{"formula": "Si3C5", "sg": "P-43m", "case": "-1.5% biaxial strain in the (001) plane", "xc": "SevenNet-l3i5 (machine-learned potential)", "elastic strain energy [meV atom⁻¹]": 5.336, "mean in-plane normal stress in the tension-positive convention [GPa]": -6.129}